Q: What does r2SCAN give for an H atom (neighbours Zn at 1.65 Å (which has 3 O), Zn at 1.82 Å (3 O); nearest O at 2.68 and 2.74 Å) at an O vacancy holding one H (charge 0; as H on metal; the missing O was bonded to 1 In and 3 Zn; nearest metals Zn at 1.7 Å, Zn at 1.9 Å, Zn at 2.6 Å, In at 2.7 Å and Ga at 3.2 Å) in amorphous form of InGaZnO₄ (remark: not checked against measurements; a learned potential made the glass; this form is never the stable one in HSE06)?
A: The ¹H isotropic hyperfine coupling constant is 5 MHz, the A_min(¹H) (hyperfine principal value of smallest magnitude) is 3.9 MHz, the ¹H hyperfine coupling tensor principal component (intermediate in magnitude) is 4.3 MHz and the ¹H hyperfine interaction along the principal axis of strongest coupling is 6.9 MHz.